Computed values

the reaction SiH3N(CH3)2* → SiH2N(CH3)2* + H* on Si-terminated Mo3Si(110) precovered with 16.3 O per nm², 1.35 nm² cell
functional: harmonic transition-state theory on r2SCAN+rVV10//rev-vdW-DF2
remark: the same calculation in rev-vdW-DF2 missed its lab check on clean surfaces' barriers; the surface itself rearranges; counts from the reactant's rearranged layer; the top may be too high, as its layer is in a higher form than the reactant's; the search may have missed a lower arrangement of the layer; may include a further rebuilding of the surface; any barrier to entering the layer is left out; may be too fast, as any rise to the separated fragments isn't counted
base-10 logarithm of the reaction probability per incident gas molecule at 300 °C, if not blocked by the layer: 0.0

hafnon (HfSiO4), P_Si–Al_Si complex, charge 0, atom: P with 4 O at 1.54 to 1.55 Å, part of the defect
functional: r2SCAN meta-GGA
net Bader charge on P in the ground state: 3.75 e

non-crystalline In–Ga–Zn oxide with [In]:[Ga]:[Zn] = 2:3:1, Zn atom (neighbours O at 1.95, 1.96, 1.99 and 2.05 Å; nearest metal Ga at 2.99 Å), defect-free quenched configuration #7
functional: LAK ΔSCF on r2SCAN geometries
remark: not checked against measurements; a learned potential made the glass
zinc 2p core-level binding energy minus its mean value in the film without defects: -0.08 eV

baddeleyite (ZrO2), Rh_Zr, charge state -3
functional: r2SCAN meta-GGA
Bader partial charge q on one zirconium atom lying 4.1 Å from the defect center: 2.63 e

the intermediate in the aqueous cleavage of the Si-Si bond of SiHF2-SiH3 (a cluster model of silicon) by water (helped by H3PO4), 3 further explicit waters, etchant at 1 mol/L, associative path; at this point: adduct
functional: B3LYP-D4/C-PCM
length of the Si–Si bond to the leaving group: 2.354 Å
new Si–O bond length: 1.706 Å
bond angle between the newly attached and departing groups: 119 °

reaction Ir(hfac)(CO)2* + O* → Ir(hfac)(CO)* + CO2* on Ir(211), hfac: hexafluoroacetylacetonate
functional: RPBE//rev-vdW-DF2
remark: this method puts whole depositions too far uphill
ΔEr (each adsorbed species calculated separately): 0.50 eV

rutile SnO2 in P42/mnm, interstitial Fe, charge +2, 4 unpaired electrons, no free-carrier scattering, 1e20 defects/cm³, averaged over directions
functional: HSE06 (partly with r2SCAN force constants) + T-matrix and Boltzmann transport
remark: the same calculation in r2SCAN missed its lab check on dopants that give free carriers; the defect's scattering is probably a little low; leaves out scattering by the defect's spin or reorientation
decrease in the lattice contribution to the thermal conductivity at room temperature: 34 %
increase in inverse thermal conductivity at room temperature: 11 m K/kW

clean InAs(111)B-(2×2) surface, reaction Al(CH3)3(g) → Al(CH3)2* + CH3* (dissociative adsorption) at two atoms of one trimer (bare As and bare As), slab model with a 1.92 nm² lateral cell
functional: r2SCAN+rVV10
remark: not checked against measurements; other bonds change too
reaction energy with the separated reactants as the zero of energy, to the product: 0.55 eV

product complex of the gas-phase protolysis W((CH3)3CN)2(N(CH3)2)2 + N2H4 → W((CH3)3CN)2(N(CH3)2)(NH2NH) + HN(CH3)2, in the singlet electronic state
functional: PW6B95-D3(BJ)//ωB97X-D3(BJ)
remark: not checked against measurements
H(298 K) − ΣH(free reactants, 298 K): -35.4 kJ mol⁻¹

amorphous Ga-Zn-O with Ga:Zn = 1:5, Ga atom (bonded to 4 O; 3.21 Å from the defect) at an O vacancy holding one H (charge +1; as H on metal; the missing O was bonded to 1 Ga and 3 Zn; nearest metals Ga at 1.8 Å, Zn at 2.1 Å, Zn at 2.6 Å, Zn at 2.8 Å and Ga at 3.2 Å)
functional: LAK on r2SCAN geometries
remark: such values missed their lab check; a learned potential made the glass
⁷¹Ga NMR quadrupolar coupling parameter C_Q: -11.0 MHz

amorphous Ga-Zn-O with Ga:Zn = 5:1, O atom (bonded to 2 Ga and 1 Zn; 3.40 Å from the defect) at interstitial H (charge -1; as H on metal; nearest metals Ga at 1.5 Å, Zn at 2.2 Å, Ga at 2.7 Å, Ga at 3.0 Å and Ga at 3.3 Å)
functional: HSE06 on r2SCAN geometries
remark: such values missed their lab check; a learned potential made the glass; usually not the lowest form at this charge; includes a lasting rearrangement of the glass
C_Q(¹⁷O): 5.03 MHz

Zn2SiO4 (amorphous), reaction Si-O + NH3 → Si-NH2 + H-O of one molecule with one Si-O bond, in the product, for one typical 1.64 Å Si–O bond, with the attacked Si bonded to 4 O and the leaving O to 1 Si and 2 Zn at 121° and 125° to the bond
functional: r2SCAN+rVV10
remark: a learned potential made the glass; other bonds change too
r(Si_attacked–O_leaving): 2.62 Å
r(Si_attacked–N_molecule): 1.77 Å
distance between the N of the molecule and the transferred H: 3.00 Å
separation between the departing oxygen and the hydrogen being transferred: 0.97 Å

α-Al2O3 in R-3c, Hf on Al's site next to La on Al's site, charge 0, spin 1/2, about C3 symmetry, nucleus: O with 2 Al at 1.83 to 1.84 Å, 1 Hf at 2.11 Å and 1 La at 2.48 Å, 2.11 Å from the atom with the most spin, mean of 3 alike
functional: HSE06 hybrid DFT
isotropic ¹⁷O hyperfine constant A_iso: -1.90 MHz
electron–nuclear dipolar coupling constant T for ¹⁷O (A∥ = A_iso + 2T): -3.62 MHz
¹⁷O quadrupole coupling constant: -3.55 MHz
EFG asymmetry parameter η: 0.46
Voronoi atomic spin population ρ: 0.050 electrons
p contribution to the site's PAW-sphere spin magnetisation: 0.008 electrons

BN in F-43m, substitutional Zn impurity at the B site, charge 0, spin 1/2, about C3v symmetry, nucleus: N with 4 B at 1.56 to 1.57 Å, 2.38 Å from the atom with the most spin, mean of 3 alike
functional: PBEsol on HSE06 geometries
isotropic ¹⁴N hfcc: 3.19 MHz
nitrogen-14 anisotropic hyperfine parameter (A∥ − a)/2: 2.74 MHz
¹⁴N nuclear quadrupole coupling constant: 0.27 MHz
Voronoi atomic spin population ρ: 0.043 electrons

Q³ α-cristobalite SiO2(101) surface (4.9 SiOH nm⁻²), band of the bend of OH bonded to Ru and Si (mixed with the bend of CH bonded to two C and Ru; one mode per cell) at the reacting site after the step Ru(chd)(CO)3 → Ru(chd)(CO)2* + CO (chd = 1,3-cyclohexadiene), computational cell 1.6 nm² in area
functional: r2SCAN+rVV10
remark: such values missed their lab check in r2SCAN+rVV10; the product may have lower forms
ω_harm: 1038 cm^-1

gas-phase silylation Rh(Me-amd)(CO)2 + SiH4 → Rh(SiH3)(CO)2 + HMe-amd, HMe-amd: N,N'-dimethylacetamidine, Me-amd: N,N'-dimethylacetamidinate
functional: ωB97X-D3(BJ)
length of the first reactant's rhodium–nitrogen bond undergoing reaction: 2.07 Å
Mayer bond order in reactant 1 of the Rh–N bond involved in the reaction: 0.93
Hirshfeld charge of Rh in the first reactant: 0.22 e
H–Si bond length (reacting bond, second reactant): 1.48 Å
MBO(H–Si) for the reacting bond in the second reactant: 0.96